First-principles data

r²SCAN run on triclinic H₂Cl₂O₅ [P1] finished: volumetric mass density = 1.93 g/cm³, formation energy ΔE_cp relative to the most competing phases = 179 meV/atom, cohesion energy = 2.59 eV/atom
r²SCAN run on monoclinic Mn₃KAsTe₂ [C2/m] finished: magnetic moment = 0.00 μ_B/atom
PBE run on hexagonal Ga₃Ti₂Zr₃ [P6₃/mcm] finished: magnetic moment = 0.00 μ_B/atom
PBE run on NdRu2SiC [Cmcm] (remark: 4f moments left out) finished: magnetic moment = 0.00 μ_B/atom